Calculated properties

Ga2AlSbAs2(100) surface (Imm2, No. 44) (6.2 Å film) was studied in revTPSS (remark: doubtful: it includes the strain energy of another functional's geometry), where its specific surface energy equals 0.6 J/m2. Within DFT (r2SCAN), ordered Cd0.5Zn0.5Te(11-20) surface (P3m1, No. 156) (6.6 Å film) is found to have a specific surface energy of 0.2 J/m2. Within DFT-PBEsol, the (11-20) surface of Hf2ZrCN (R3m) (6.5 Å film) is found to have a specific surface energy of 2.8 J/m2. TiPdSi2(010) surface (P21/m, No. 11) (5.3 Å film) was studied in PET-OMat-S (machine-learned potential), where its specific surface energy equals 1.3 J/m2. In3GaAs2Sb2(010) surface (Cm, No. 8) (6.6 Å film) was studied in PET-MAD-S 1.6 (machine-learned potential), where its specific surface energy equals 0.6 J/m2. Within EAM (force field), the (101) surface of θ-Al2Cu (I4/mcm) (9.4 Å film) is found to have a specific surface energy of 1.2 J/m2. Pd2HgCoO4(100) surface (C2/m, No. 12) (5.9 Å film) was studied in DFT (LDA), where its specific surface energy equals 1.8 J/m2. ordered NbAs0.5P0.5(010) surface (Cm, No. 8) (5.1 Å film) was studied in DFT (LDA) (remark: doubtful: it includes the strain energy of another functional's geometry), where its specific surface energy equals 2.9 J/m2.